| Crystal | Space group | System | Theory | Remark | Result |
|---|---|---|---|---|---|
| ordered Ga<sub>0.75</sub>Al<sub>0.25</sub>P | P3m1, No. 156 | -1% uniaxial strain along [0001] | MACE-MPA-0 (machine-learned potential) | - | strain energy 1.120 meV atom⁻¹; σ (uniaxial, tension positive) -1.711 GPa |
| GaAl3AsSb3 | Cm | +2% biaxial strain in the (100) plane | DFT (PBEsol) | - | strain energy 7.953 meV atom⁻¹; average in-plane stress (tensile positive) 2.272 GPa |
| Bi<sub>3</sub>Se<sub>4</sub>Br | C2/m, No. 12 | -1.6% uniaxial strain along [010] | GFN1-xTB (tight binding) | - | strain energy 1.329 meV atom⁻¹; σ (uniaxial, tension positive) -1.068 GPa |
| Ba<sub>2</sub>SnTiO<sub>6</sub> | Fm-3m, No. 225 | -2% biaxial strain in the (001) plane | DFT (PBE) | - | strain energy 11.07 meV atom⁻¹; average in-plane stress (tensile positive) -6.454 GPa |
| CuCoPtNi | Pmmm, No. 47 | +0.75% biaxial strain in the (100) plane | PET-OMat-S (machine-learned potential) | - | strain energy 0.874 meV atom⁻¹; average in-plane stress (tensile positive) 1.483 GPa |
| SnSi<sub>2</sub>Ge<sub>3</sub> | Imm2, No. 44 | +1% uniaxial strain along [001] | optB88-vdW | - | strain energy 0.634 meV atom⁻¹; σ (uniaxial, tension positive) 0.810 GPa |
| Sn | P6<sub>3</sub>/mmc, No. 194 | +1.6% biaxial strain in the (11-20) plane | PET-MAD-S 1.6 (machine-learned potential) | - | strain energy 4.170 meV atom⁻¹; average in-plane stress (tensile positive) 1.134 GPa |
| ordered Ge<sub>0.75</sub>Si<sub>0.25</sub> | P-3m1, No. 164 | +2% biaxial strain in the (11-20) plane, other dimensions held | GFN1-xTB (tight binding) | - | strain energy 9.248 meV atom⁻¹; average in-plane stress (tensile positive) 2.969 GPa |
| InGa<sub>4</sub>AlN<sub>6</sub> | Cm, No. 8 | +1% biaxial strain in the (010) plane | GFN1-xTB (tight binding) | - | strain energy 1.528 meV atom⁻¹; average in-plane stress (tensile positive) 1.798 GPa |
| RbCuMnS<sub>2</sub> | I-4m2, No. 119 | -1.5% biaxial strain in the (001) plane | CHGNet 0.3.0 (machine-learned potential) | - | strain energy 0.815 meV atom⁻¹; average in-plane stress (tensile positive) -0.408 GPa |
| cubic CdTe | - | +0.5% biaxial strain in the (110) plane | TPSS | - | strain energy 0.335 meV atom⁻¹; average in-plane stress (tensile positive) 0.298 GPa |
| NiAl<sub>2</sub> | P-3m1, No. 164 | -2.4% uniaxial strain along [0001], other dimensions held | EAM (force field) | - | strain energy 6.912 meV atom⁻¹; σ (uniaxial, tension positive) -7.136 GPa |
| Fe3Ge | Pm-3m | -1.5% uniaxial strain along [110] | PET-OMat-S (machine-learned potential) | - | strain energy 1.677 meV atom⁻¹; σ (uniaxial, tension positive) -3.104 GPa |
| ordered Ge<sub>0.5</sub>Si<sub>0.5</sub>O<sub>2</sub> | Cmmm, No. 65 | +3% uniaxial strain along [010] | rigid-ion Morse (force field) | - | strain energy 10.80 meV atom⁻¹; σ (uniaxial, tension positive) 12.48 GPa |
| AuCuPd | P2/m, No. 10 | +1.2% shear strain between [100] and [010] | DFT (PBE) | doubtful: it includes the strain energy of another functional's geometry | strain energy 0.635 meV atom⁻¹ |
| wurtzite AlN | P63mc | +2% biaxial strain in the (0001) plane | DFT (r2SCAN) | - | strain energy 12.09 meV atom⁻¹; average in-plane stress (tensile positive) 8.993 GPa |